Computed values

1. (1 1 0)-oriented intermetallic NbW3Mo2 surface (space group Imma, orthorhombic), 8.1 Å film: r2SCAN+SOC (remark: doubtful: it includes the strain energy of another functional's geometry) surface energy σ 3.6 J m⁻²
2. RuSn4 (space group Ccce), (110) surface, 11.0 Å film: HSE06 (remark: doubtful: it includes the strain energy of another functional's geometry) surface energy σ 0.8 J m⁻²
3. (11-20)-oriented Ti4SnN2O surface (space group P-6m2, hexagonal), 6.1 Å film: HSE06 (remark: doubtful: it includes the strain energy of another functional's geometry) surface energy σ 1.8 J m⁻²
4. lanthanum chromium fluoride LaCrF6 (space group Fm-3m, cubic), (0 0 1) surface plane, 4.2 Å film: PBEsol+U surface energy σ 0.7 J m⁻²